Simulation summary

| formula | space group | theory | result |
|---|---|---|---|
| LaNiAsO | No. 129 | r2SCAN meta-GGA | plasma frequency 3.82 eV; rms band velocity at the Fermi level 5.11 ×10⁵ m/s; ρλ 17.3 ×10⁻¹⁶ Ω m²; plasma frequency along the direction where it is lowest 0.36 eV; largest intraband plasma frequency 4.68 eV; figure of merit ρλ along the optimal transport axis 11.6 ×10⁻¹⁶ Ω m² |
| CsRbGeBr4 | No. 107 | r2SCAN+rVV10 | shortest Ge–Br distance 2.72 Å; shortest Rb–Br distance 3.42 Å; shortest Cs–Br distance 3.51 Å |
| Rb2NaScBi2 | No. 72 | r2SCAN+rVV10 | Bader partial charge averaged over Rb sites 0.72 e; Bader partial charge averaged over Na sites 0.78 e; Bader partial charge averaged over Sc sites 1.51 e; Bader partial charge averaged over Bi sites -1.87 e |
| CaGa2Te4 | No. 82 | r2SCAN+rVV10 | shortest Ga–Te distance 2.60 Å; shortest Ca–Te distance 3.18 Å |
| LaAg(SeO4)2 | P-1 | r2SCAN meta-GGA | second-order elastic constant C44 12.1 GPa; second-order elastic constant C55 16.6 GPa; second-order elastic constant C66 20.4 GPa; second-order elastic constant C14 -7.6 GPa; second-order elastic constant C15 -5.5 GPa; second-order elastic constant C16 4.8 GPa |
| BiAuO3 | No. 57 | r2SCAN meta-GGA | electron effective mass 0.96 m_e |
| Cs3HBr2 | No. 164 | r2SCAN+rVV10 shifted to the HSE06 gap | direct absorption edge (α = 1 μm⁻¹) 4.34 eV; theoretical absorption onset relative to the band gap 0.26 eV; direct absorption edge (α = 10 μm⁻¹) 4.79 eV; optical absorption coefficient for vertical transitions at a wavelength of 589 nm 0.00 per μm; theoretical maximum power conversion efficiency of a 0.5 μm thick solar cell from direct absorption 0.0 % |
| KNaNb2O6 | No. 6 | r2SCAN meta-GGA | electron density-of-states effective mass 0.73 m_e; effective density of states for electrons at room temperature 1.6e+19 cm^-3; splitting between the lowest and second-lowest conduction bands 0.44 eV; mh* 1.7 m_e; mh* (DOS) 3.9 m_e; effective density of states in the valence band at room temperature 2e+20 cm^-3 |
| Ta3Mn2 | No. 123 | r2SCAN meta-GGA | 450 nm reflectance 58 %; 550 nm reflectance 57 %; 633 nm reflectance 57 %; 650 nm reflectance 57 % |
| Ba2AuAs2 | No. 12 | r2SCAN+rVV10 | C_abs/V of a small sphere in water (400–700 nm) 13 μm²/μm³; C_abs/V of a small sphere in water (700–1350 nm) 2.7 μm²/μm³ |
| monoclinic Ba2BiTaO6 | - | r2SCAN shifted to the HSE06 gap + spin-orbit coupling | refractive index along the b axis at 589 nm 2.34; refractive index for 589 nm light polarised at an angle of 16° to the a-axis 2.34; refractive index at 20° from [001] at a wavelength of 589 nm 2.35 |
| CoV3Sb2(PO4)6 | No. 1 | r2SCAN+U shifted to the HSE06 gap | theoretical absorption onset relative to the band gap 0.02 eV; direct absorption edge (α = 10 μm⁻¹) 1.60 eV; optical absorption coefficient for vertical transitions at a wavelength of 589 nm 0.00 per μm; theoretical maximum power conversion efficiency of a 0.5 μm thick solar cell from direct absorption 15.6 % |